{"compound": "surface reaction CH3CH(CH3)OH(ads) → CH3C(CH3)OH(ads) + H(ads) on Ir(111) precovered with 1.9 ethylcyclopentadienyl groups per nm²", "system": "lateral cell area: 1.61 nm²", "method": "optB88-vdW//rev-vdW-DF2", "remark": "the same calculation in rev-vdW-DF2 missed its lab check on clean surfaces' barriers", "activation barrier from the adsorbed reactant [eV]": 0.88}
{"compound": "alpha-alumina", "space_group": "No. 167", "system": "Cd substitutional on Al (Cd_{Al}), charge +1, spin 1, about C3 symmetry, nucleus: Al with 6 O at 1.82 to 1.96 Å, 1.9 Å from the atom with the most spin, mean of 3 alike", "method": "PBEsol on HSE06 geometries", "quadrupole coupling eQVzz/h of ²⁷Al [MHz]": -2.65, "net spin on the atom (in its Voronoi cell) [electrons]": -0.003}
{"compound": "bare (111)-oriented aluminum surface", "system": "N atom (bonded to 2 C and Zr, and to Al of the surface; one of 2 alike) of intact adsorbed Zr(NMe2)4, 0.91 nm⁻² coverage", "method": "PBEsol ΔSCF on r2SCAN+rVV10 geometries", "remark": "its lab check passed, but had no case like this", "core-level N 1s binding energy (from the Fermi level, calibrated to one measured line) [eV]": 398.77}
{"compound": "polar Pca2₁ Hf0.5Zr0.5O2 containing Tb on 18.8% of cation sites together with compensating O-site vacancies on 4.69% of O sites", "system": "unstressed, one Hf13Zr13Tb6O61 SQS, +P to −P along the lowest unconstrained path located, 32 f.u. switched", "method": "HSE06 on r2SCAN+rVV10 geometries", "remark": "not checked against measurements; the polar phase is strongly distorted; a more distorted form of the stress-free polar phase is lower", "switching barrier [meV per formula unit]": 63.7}
{"compound": "fluorinated anatase TiO2(101), with 10.3 F per nm²", "system": "reaction TiH* + F* + H2(g) → TiH2* + HF(g) at a top Ti atom (originally bonded to 4 O and 2 F), 1.16 nm² cell", "method": "r2SCAN+rVV10", "remark": "not checked against measurements; a state may be metastable", "reaction energy of the ligand's uptake [eV]": 1.71}
{"compound": "polar Pca2₁ Hf0.25Zr0.75O2 containing Y on 6.25% of cation sites together with compensating O-site vacancies on 1.56% of O sites", "system": "σ = 0, Zr23Hf7Y2O63 SQS (one configuration), monodomain, direction 1 = longest axis, direction 3 = +P defined from the fluorite structure", "method": "DFT-LDA", "remark": "not checked against measurements", "piezoelectric constant e33 [C/m²]": -1.58, "piezoelectric constant e31 [C/m²]": -0.82, "piezoelectric constant e32 [C/m²]": -1.55, "piezoelectric constant e15 [C/m²]": -0.09, "piezoelectric constant e24 [C/m²]": 0.73}
{"compound": "substoichiometric polar Pca2_1 Hf0.5Zr0.5O2 with uncompensated oxygen vacancies occupying 1.56% of the O sublattice", "system": "ε = +2% (biaxial), (111) film, Hf16Zr16O63 SQS supercell, uniform P reversal, oxygen moving across the cation planes via a Pbcm structure", "method": "HSE06 on r2SCAN+rVV10 geometries", "calculated band gap (at the transition state) [eV]": 2.68}
{"compound": "zinc-blende ZnS", "space_group": "F-43m", "system": "Na on Zn's site next to Na on Zn's site, charge 0", "method": "r2SCAN meta-GGA", "Bader charge of S (one atom 4.5 Å from the defect's centre) [e]": -0.96, "Bader charge of S (mean over 2 atoms 4.9 Å from the defect's centre) [e]": -0.97, "Bader charge of Zn (one atom 5.0 Å from the defect's centre) [e]": 0.87, "Bader charge of S (one atom 5.3 Å from the defect's centre) [e]": -0.99}